DFT results

* MnCsF4 (P4/n, #85), zinc atom occupying a manganese lattice site (Zn_Mn), 1 of 4 replaced: HSE computed maximum gap around the Fermi energy 3.619 eV, computed HOMO-LUMO gap 3.619 eV, total magnetization of the cell 11 Bohr magnetons, largest atomic spin magnetic moment 3.426 Bohr magnetons
* Sn2CaS5 (Pmmn, #59), neutral sulfur vacancy (V_S) (4-fold site), pure-element reservoirs, 32-atom supercell: optB86b-vdW (remark: doubtful: it includes the strain energy of another functional's geometry) energy of formation 1.76 eV
* Hg2MgSeTe2(010) slab (Cm, #8), thickness t = 9.0 Å: LAK computed minimum direct band gap 1.547 eV
* perovskite GaLuO3(001) slab (Pnma, #62), thickness t = 10.3 Å: HSE12s+SOC IP 7.44 eV
* RhPt2Zn4 (I4/mmm), Al substituting for Zn, 6.25% Al: HISS density of states within about 0.4 eV of the Fermi energy 0.230 states/eV per atom
* NbZr3HfN5(010) slab (Imm2, #44), thickness t = 6.8 Å: DFT-LDA computed band-gap energy 0.00 eV
* ScSbSe(110) slab (P4/nmm, #129), thickness t = 5.4 Å: SCAN+rVV10 (remark: doubtful) density of states within about 0.2 eV of the Fermi energy 0.574 states/eV per atom
* Zr2HfSc (P4/mmm, #123), yttrium atom occupying a hafnium lattice site (Y_Hf), 1 of 8 replaced: r²SCAN substitution energy 0.14 eV
* Ba2MoO4 (I4/mmm), neutral Mo vacancy, 35-atom cell: HSE density of states within about 0.4 eV of the Fermi energy 0.230 states/eV per atom
* Ta3AsP2 (P-6m2, #187), sulfur atom occupying a phosphorus lattice site (S_P), 1 of 8 replaced: r²SCAN density of states within about 0.4 eV of the Fermi energy 0.180 states/eV per atom
* ordered GaSe0.75S0.25 (Cm, #8): HSE06+D3(BJ) computed band-gap energy 1.78 eV
* Zn4BeS5 (R3m, #160): GGA-PBEsol cell volume per atom 18.2 Å^3/atom